| Compound | Space group | Theory | Activation energy for fluorine migration by the vacancy mechanism along the most favourable path [eV] |
|---|---|---|---|
| CsFeF3 | C2/c | r2SCAN+U (on a learned potential's structures, which DFT didn't relax again where its forces were small, with any size correction from that potential's own relaxations) | 0.627 |
| orthorhombic perovskite NaFeF₃ | - | r2SCAN+U (on a learned potential's structures, which DFT didn't relax again where its forces were small, with any size correction from that potential's own relaxations) | 0.278 |